Computed values

* TaC (tantalum monocarbide) [Fm-3m], free-standing (100) slab, 0.89 nm thick,, number of atomic layers: 4, T: 300 K, transport axis: [001]: DFT-r2SCAN (remark: not checked against measurements) G$_{ball}$/W 10.2 G₀/nm, ballistic conductance normalised to cross-sectional area 0.886 ×10¹⁵ S/m², per-area ballistic conductance ratio (G/A)/(G/A)_bulk 0.942, fraction of bulk conductivity at the same constant scattering time 0.825
* Cl_N at the (10-12) twin boundary of WC-type TaN, areal solute density 1/0.69 nm⁻²: RPBE (remark: not checked against measurements) solute binding energy at the most stable site relative to a substitutional site in bulk TaN, negative if bound -2.39 eV